O_i defect in amorphous In-Ga oxide, cation ratio In:Ga = 2:1, charge -1, with O bonded to Ga at 1.99 Å, In at 2.15 Å, In at 2.22 Å, In at 2.30 Å
functional: r2SCAN meta-GGA
remark: a learned potential made the glass
net Bader charge of that oxygen atom: -1.10 e